DFT results

Within CHGNet 0.3.0+D3(BJ) (machine-learned potential), LiScS2 (P3m1, trigonal) is found to have a volume of 20.3 Å³ per atom.

Within optB86b-vdW, Ge3SSe2 (P-3m1) is found to have a volume of 21.4 Å³ per atom.